Computed values

sapphire (Al2O3), complex of a copper interstitial and a substitutional gallium impurity at the aluminum site, charge 0, spin 1/2, about C3 symmetry, nucleus: O with 4 Al at 1.81 to 1.99 Å, 4.33 Å from the atom with the most spin, mean of 3 alike by PBEsol on HSE06 geometries (remark: this charge is never the stable one) → a_iso(¹⁷O) -10.1 MHz, A_dip(¹⁷O) (A∥ = A_iso + 2A_dip) -0.79 MHz, N↑ − N↓ in the atom's Voronoi cell 0.006 electrons
polar orthorhombic HfO2 (space group Pca21), complex of a substitutional fluorine impurity at the oxygen site and a substitutional aluminum impurity at the hafnium site, charge +1, spin 1/2, on the O site with 3 Hf at a mean 2.10 Å, about C1 symmetry, nucleus: O with 1 Al at 1.89 Å and 2 Hf at 2.30 to 2.55 Å, with the most spin by r2SCAN on HSE06 geometries (remark: a lower, rearranged state exists; the electron may be partly the host's own; in a test radical the isotropic part was over 25% off the all-electron value) → a_iso(¹⁷O) -87.2 MHz, A_dip(¹⁷O) (A∥ = A_iso + 2A_dip) -98.1 MHz
monoclinic ZrO2, substitutional titanium impurity at the zirconium site, charge -1, spin 1/2, about C1 symmetry, nucleus: O with 2 Zr at 2.04 to 2.06 Å and 1 Ti at 2.06 Å, 2.06 Å from the atom with the most spin by DD-PBE0 on HSE06 geometries → a_iso(¹⁷O) 2.67 MHz, A_dip(¹⁷O) (A∥ = A_iso + 2A_dip) -1.10 MHz, ¹⁷O quadrupole coupling constant -0.57 MHz, N↑ − N↓ in the atom's Voronoi cell 0.000 electrons